C15H15NO6S in No. 2 was studied in r²SCAN+rVV10, where its nitrogen electric field gradient (Vzz) equals -6.87 ×10²¹ V/m², its η of the EFG at N equals 0.37, its size of the N NMR quadrupolar coupling CQ equals 3.40 MHz, its highest N NQR frequency equals 2.86 MHz, its sulfur electric field gradient (Vzz) equals 8.90 ×10²¹ V/m² and its η of the EFG at S equals 0.17. NpAgSb2 in No. 129 was studied in DFT (r2SCAN), where its silver electric field gradient (Vzz) equals -0.80 ×10²¹ V/m² and its η of the EFG at Ag equals 0.62. ZrZnGe in No. 139 was studied in DFT (r2SCAN), where its zirconium electric field gradient (Vzz) equals -0.37 ×10²¹ V/m², its η of the EFG at Zr equals 0.00, its size of the Zr NMR quadrupolar coupling CQ equals 1.58 MHz, its highest Zr NQR frequency equals 0.474 MHz, its zinc electric field gradient (Vzz) equals 2.66 ×10²¹ V/m² and its η of the EFG at Zn equals 0.15. Within r²SCAN+rVV10, C13H18BrNO2S in No. 2 is found to have a nitrogen electric field gradient (Vzz) of -9.94 ×10²¹ V/m², a η of the EFG at N of 0.32, a size of the N NMR quadrupolar coupling CQ of 4.91 MHz, a highest N NQR frequency of 4.08 MHz, a sulfur electric field gradient (Vzz) of 3.19 ×10²¹ V/m² and a η of the EFG at S of 0.23. InGa2Sb3 in No. 9 was studied in r²SCAN+rVV10, where its indium electric field gradient (Vzz) equals 0.80 ×10²¹ V/m², its η of the EFG at In equals 0.79, its size of the In NMR quadrupolar coupling CQ equals 15.0 MHz and its highest In NQR frequency equals 2.37 MHz. Within r²SCAN+rVV10, Ag2BiCl6 in No. 136 is found to have a silver electric field gradient (Vzz) of 1.99 ×10²¹ V/m², a η of the EFG at Ag of 0.85, a bismuth electric field gradient (Vzz) of 7.52 ×10²¹ V/m², a η of the EFG at Bi of 0.42, a size of the Bi NMR quadrupolar coupling CQ of 76.8 MHz and a highest Bi NQR frequency of 12.6 MHz. Au2In2Sn in No. 63 was studied in DFT (r2SCAN), where its tin electric field gradient (Vzz) equals 2.64 ×10²¹ V/m² and its η of the EFG at Sn equals 0.52. ScFe6Ge6 in No. 191 was studied in DFT (r2SCAN), where its scandium electric field gradient (Vzz) equals -0.62 ×10²¹ V/m², its η of the EFG at Sc equals 0.00, its size of the Sc NMR quadrupolar coupling CQ equals 3.27 MHz, its highest Sc NQR frequency equals 0.702 MHz, its iron electric field gradient (Vzz) equals -3.47 ×10²¹ V/m² and its η of the EFG at Fe equals 0.77. Within DFT (r2SCAN), Sr8NiMn2N8 in No. 12 is found to have a nickel electric field gradient (Vzz) of 7.24 ×10²¹ V/m², a η of the EFG at Ni of 0.16, a size of the Ni NMR quadrupolar coupling CQ of 28.4 MHz, a highest Ni NQR frequency of 14.2 MHz, a manganese electric field gradient (Vzz) of 1.53 ×10²¹ V/m² and a η of the EFG at Mn of 0.17. Within DFT (r2SCAN), Lu2Rh2O7 in Fd-3m is found to have a lutetium electric field gradient (Vzz) of -26.3 ×10²¹ V/m², a η of the EFG at Lu of 0.00, a size of the Lu NMR quadrupolar coupling CQ of 2218 MHz, a highest Lu NQR frequency of 475 MHz, a rhodium electric field gradient (Vzz) of -7.41 ×10²¹ V/m² and a η of the EFG at Rh of 0.00. Fe2AlGe in No. 123 was studied in DFT (r2SCAN), where its iron electric field gradient (Vzz) equals -3.86 ×10²¹ V/m², its η of the EFG at Fe equals 0.34, its aluminum electric field gradient (Vzz) equals -1.56 ×10²¹ V/m², its η of the EFG at Al equals 0.00, its size of the Al NMR quadrupolar coupling CQ equals 5.55 MHz and its highest Al NQR frequency equals 1.66 MHz. Within DFT (r2SCAN), Fe2NiGaN in P4/mmm is found to have an iron electric field gradient (Vzz) of -3.13 ×10²¹ V/m², a η of the EFG at Fe of 0.11, a nickel electric field gradient (Vzz) of 3.37 ×10²¹ V/m², a η of the EFG at Ni of 0.00, a size of the Ni NMR quadrupolar coupling CQ of 13.2 MHz and a highest Ni NQR frequency of 6.61 MHz. Pd15In4Bi in No. 123 was studied in DFT (r2SCAN), where its bismuth electric field gradient (Vzz) equals 3.78 ×10²¹ V/m², its η of the EFG at Bi equals 0.00, its size of the Bi NMR quadrupolar coupling CQ equals 38.6 MHz and its highest Bi NQR frequency equals 6.43 MHz. Cs6NiSi2S8 in P-1 was studied in r²SCAN+rVV10, where its nickel electric field gradient (Vzz) equals -17.6 ×10²¹ V/m², its η of the EFG at Ni equals 0.04, its size of the Ni NMR quadrupolar coupling CQ equals 68.7 MHz, its highest Ni NQR frequency equals 34.4 MHz, its silicon electric field gradient (Vzz) equals 1.79 ×10²¹ V/m² and its η of the EFG at Si equals 0.28. Within DFT (r2SCAN), Mn2Al3 in I4/mmm is found to have a manganese electric field gradient (Vzz) of 4.73 ×10²¹ V/m², a η of the EFG at Mn of 0.00, a size of the Mn NMR quadrupolar coupling CQ of 37.7 MHz and a highest Mn NQR frequency of 11.3 MHz. Within r²SCAN+rVV10, disilver telluride in No. 164 is found to have a tellurium electric field gradient (Vzz) of 9.74 ×10²¹ V/m² and a η of the EFG at Te of 0.01.